Compound  Symmetry  Case  Method  Result
La<sub>3</sub>GeC  Pm-3m  -  r2SCAN+rVV10  mass per unit volume 6.20 g cm⁻³; ΔE vs. competing phases 115 meV per atom; E<sub>coh</sub> per atom 5.38 eV atom⁻¹; DOS at the Fermi level 0.47 per eV per atom
BaLa<sub>2</sub>O<sub>4</sub>  Cmcm  -  DFT (r2SCAN)  mass per unit volume 6.18 g cm⁻³; ΔE vs. competing phases 40 meV per atom; E<sub>coh</sub> per atom 6.43 eV atom⁻¹
Sn<sub>6</sub>SiO<sub>8</sub>  P6<sub>3</sub>mc  -  DFT (r2SCAN)  mass per unit volume 5.24 g cm⁻³; ΔE vs. competing phases 45 meV per atom; E<sub>coh</sub> per atom 4.81 eV atom⁻¹
Bi<sub>2</sub>NiO<sub>6</sub>  P321  -  r2SCAN+U  mass per unit volume 8.42 g cm⁻³; ΔE vs. competing phases 82 meV per atom
Cs<sub>16</sub>Ag<sub>7</sub>Bi<sub>8</sub>InBr<sub>48</sub>  I4/m  -  HSEsol  mass per unit volume 4.98 g cm⁻³
PdCu  R-3m  -  DFT (r2SCAN)  mass per unit volume 10.56 g cm⁻³; ΔE vs. competing phases 80 meV per atom; E<sub>coh</sub> per atom 4.04 eV atom⁻¹; DOS at the Fermi level 0.52 per eV per atom
Lu2PtGe  P21/m  -  DFT (r2SCAN)  mass per unit volume 12.06 g cm⁻³; E<sub>coh</sub> per atom 5.73 eV atom⁻¹; DOS at the Fermi level 0.158 per eV per atom
Fe17Al36  P4/mmm  no spin  DFT (r2SCAN)  mass per unit volume 4.74 g cm⁻³; E<sub>coh</sub> per atom 4.16 eV atom⁻¹; DOS at the Fermi level 0.176 per eV per atom
BaZnSi  P-6m2  -  DFT (PBEsol)  mass per unit volume 4.98 g cm⁻³; ΔE vs. competing phases -2 meV per atom; DOS at the Fermi level 0.36 per eV per atom
ordered Hf<sub>0.5</sub>Ti<sub>0.5</sub>Au  P4mm  -  DFT (r2SCAN)  mass per unit volume 14.23 g cm⁻³; ΔE vs. competing phases 14 meV per atom; E<sub>coh</sub> per atom 4.99 eV atom⁻¹; DOS at the Fermi level 0.51 per eV per atom
KAgZrTe2S  P21/m  -  r2SCAN+rVV10  mass per unit volume 5.27 g cm⁻³; ΔE vs. competing phases -22 meV per atom; E<sub>coh</sub> per atom 4.15 eV atom⁻¹
MgFe<sub>17</sub>Hg<sub>4</sub>Zn<sub>4</sub>  P4/m  -  DFT (r2SCAN)  mass per unit volume 9.40 g cm⁻³; ΔE vs. competing phases 136 meV per atom; E<sub>coh</sub> per atom 3.30 eV atom⁻¹; DOS at the Fermi level 0.62 per eV per atom
LiRu<sub>3</sub>  P-3m1  -  DFT (r2SCAN)  mass per unit volume 9.17 g cm⁻³; E<sub>coh</sub> per atom 5.04 eV atom⁻¹; DOS at the Fermi level 0.72 per eV per atom
V<sub>4</sub>B<sub>3</sub>N  Cmcm  -  DFT (r2SCAN)  mass per unit volume 5.84 g cm⁻³; ΔE vs. competing phases 21 meV per atom; E<sub>coh</sub> per atom 6.26 eV atom⁻¹; DOS at the Fermi level 0.28 per eV per atom
NaAcS<sub>2</sub>  R-3m  -  DFT (r2SCAN)  mass per unit volume 4.75 g cm⁻³; ΔE vs. competing phases 8 meV per atom; E<sub>coh</sub> per atom 4.73 eV atom⁻¹
Li<sub>2</sub>HfN<sub>2</sub>  P-3m1  -  DFT (r2SCAN)  mass per unit volume 7.40 g cm⁻³; ΔE vs. competing phases -111 meV per atom; E<sub>coh</sub> per atom 5.20 eV atom⁻¹
Tl<sub>3</sub>ScIn<sub>2</sub>Se<sub>6</sub>  P-3m1  -  r2SCAN+rVV10  mass per unit volume 7.15 g cm⁻³; ΔE vs. competing phases 12 meV per atom; E<sub>coh</sub> per atom 3.65 eV atom⁻¹
Mg<sub>4</sub>Pd<sub>3</sub>Sb<sub>4</sub>  P-43m  -  DFT (r2SCAN)  mass per unit volume 6.17 g cm⁻³; ΔE vs. competing phases 39 meV per atom; E<sub>coh</sub> per atom 3.25 eV atom⁻¹; DOS at the Fermi level 0.44 per eV per atom
ScSbO<sub>4</sub>  P2<sub>1</sub>2<sub>1</sub>2  -  r2SCAN+rVV10  mass per unit volume 5.55 g cm⁻³; E<sub>coh</sub> per atom 5.67 eV atom⁻¹
CsZr<sub>6</sub>Se<sub>8</sub>  P-3  -  DFT (r2SCAN)  mass per unit volume 6.05 g cm⁻³; ΔE vs. competing phases 23 meV per atom; E<sub>coh</sub> per atom 5.25 eV atom⁻¹; DOS at the Fermi level 0.47 per eV per atom
CuCr<sub>2</sub>As<sub>2</sub>S<sub>4</sub>  P3m1  -  DFT (r2SCAN)  mass per unit volume 4.46 g cm⁻³; ΔE vs. competing phases 69 meV per atom; E<sub>coh</sub> per atom 3.78 eV atom⁻¹; DOS at the Fermi level 0.30 per eV per atom
As<sub>2</sub>SeS<sub>2</sub>  C2/m  -  r2SCAN+rVV10  mass per unit volume 4.26 g cm⁻³; ΔE vs. competing phases 47 meV per atom; E<sub>coh</sub> per atom 3.12 eV atom⁻¹
Ta<sub>5</sub>Si<sub>11</sub>  C222  -  DFT (r2SCAN)  mass per unit volume 8.74 g cm⁻³; ΔE vs. competing phases 74 meV per atom; E<sub>coh</sub> per atom 6.05 eV atom⁻¹; DOS at the Fermi level 0.30 per eV per atom
BaLaAlHfO<sub>6</sub>  R3  -  DFT (r2SCAN)  mass per unit volume 7.57 g cm⁻³; ΔE vs. competing phases 89 meV per atom; E<sub>coh</sub> per atom 6.84 eV atom⁻¹
KCu2PaSe4  Cm  -  DFT (r2SCAN)  mass per unit volume 5.35 g cm⁻³; E<sub>coh</sub> per atom 4.27 eV atom⁻¹
KSc2HfTaN5  P63/mmc  -  r2SCAN+rVV10  mass per unit volume 7.55 g cm⁻³; ΔE vs. competing phases 32 meV per atom; E<sub>coh</sub> per atom 6.61 eV atom⁻¹; DOS at the Fermi level 0.04 per eV per atom
CsLa<sub>12</sub>Zn<sub>6</sub>Ge<sub>5</sub>AsO<sub>13</sub>  P2<sub>1</sub>/m  -  DFT (r2SCAN)  mass per unit volume 6.27 g cm⁻³; ΔE vs. competing phases 15 meV per atom; E<sub>coh</sub> per atom 5.43 eV atom⁻¹
Zn2InGaAl2Sn2N8  Pc  -  r2SCAN+rVV10  mass per unit volume 5.96 g cm⁻³; ΔE vs. competing phases 23 meV per atom; E<sub>coh</sub> per atom 4.44 eV atom⁻¹
CdSb<sub>2</sub>O<sub>4</sub>  P4<sub>2</sub>/mbc  -  DFT (r2SCAN)  mass per unit volume 5.58 g cm⁻³; ΔE vs. competing phases 5 meV per atom; E<sub>coh</sub> per atom 3.85 eV atom⁻¹
Lu<sub>7</sub>Zr<sub>8</sub>N<sub>16</sub>  R-3m  -  DFT (PBEsol)  mass per unit volume 9.44 g cm⁻³; ΔE vs. competing phases 42 meV per atom; DOS at the Fermi level 0.19 per eV per atom
Ta4CN3  C2  -  DFT (r2SCAN)  mass per unit volume 14.79 g cm⁻³; ΔE vs. competing phases 101 meV per atom; E<sub>coh</sub> per atom 7.82 eV atom⁻¹; DOS at the Fermi level 0.44 per eV per atom
Y3Hf2N5  P63/mmc  -  DFT (r2SCAN)  mass per unit volume 8.60 g cm⁻³; ΔE vs. competing phases 117 meV per atom; E<sub>coh</sub> per atom 6.76 eV atom⁻¹; DOS at the Fermi level 0.26 per eV per atom